We ran DFT-LDA on GaKS2 in C2/c, #15 and found that its theoretical energy band gap is 2.81 eV.
We ran r2SCAN+rVV10 on ordered WSe1.25Te0.75 in P3m1, #156 and found that its heat of formation is -0.38 eV/atom.
We ran DFT (PBEsol) on ordered HfSi1.5Ge2.5 in R3m, #160 and found that its mean atomic volume is 23.6 Å3/atom.
We ran HSE06 hybrid DFT on GaZnY in P6_3mc, #186 (at 12 GPa) and found that its mean atomic volume is 17.9 Å3/atom.
We ran DFT (PBEsol) on Ba3Mg3Sb2AsH3 in R3 and found that its hole effective mass mh* harmonically averaged over directions is 0.435 mₑ, its isotropic shear modulus μ (Hill approximation) is 26.25 GPa, its Young's modulus (Voigt–Reuss–Hill average) is 63.71 GPa, its maximum phonon frequency at Γ (simulation cell) is 941.8 cm-1, its ΔE_mix vs. P3m1 BaMgAsH and P3m1 BaMgSbH is 2.594 meV atom⁻¹ and its ν (Hill average) is 0.214.
When ordered Sr0.5Ca0.5N2 in C2, #5 (+1% uniaxial strain along [010]) is calculated with WC, the mean atomic volume is 13.7 Å3/atom.
When GaRbCs2F6 in Fm-3m, #225 is calculated with DFT (PBEsol), the lowest ω_opt(Γ) (< 0 if imaginary) is 16.06 cm-1, the mean clamped-ion dielectric constant is 2.337, the mean long-wavelength refractive index is 1.529 and the birefringence n∥ − n⊥ relative to the optic axis is 0.000.
We ran HSE06 hybrid DFT on ordered Cd0.75Zn0.25Se in R3m, #160 and found that its lowest ω_opt(Γ) (< 0 if imaginary) is 30.50 cm-1.